Simulation summary

PBEsol on HSE06 geometries run on α-quartz SiO2 (space group P3221), N on O's site next to S on O's site, charge 0, spin 1/2, about C1 symmetry, nucleus: S with 2 Si at 2.09 Å, part of the defect, 2.78 Å from the atom with the most spin (remark: the isotropic part lacks core polarization) finished: isotropic ³³S hyperfine constant = 29.5 MHz, dipolar part T of the ³³S hyperfine tensor (A∥ = A_iso + 2T) = 24.2 MHz
DD-PBE0 on HSE06 geometries run on β-Ga2O3 (space group C2/m), Fe at the Ga position next to S at the O position (FeGa–SO), charge 0, spin 5/2, on the O site with 3 Ga at a mean 1.91 Å and the Ga site with 6 O at a mean 2.00 Å, about C1 symmetry, nucleus: S with 2 Ga at 2.18 to 2.28 Å and 1 Fe at 2.31 Å, part of the defect, 2.31 Å from the atom with the most spin (remark: the isotropic part lacks core polarization) finished: isotropic ³³S hyperfine constant = 6.74 MHz, dipolar part T of the ³³S hyperfine tensor (A∥ = A_iso + 2T) = 2.54 MHz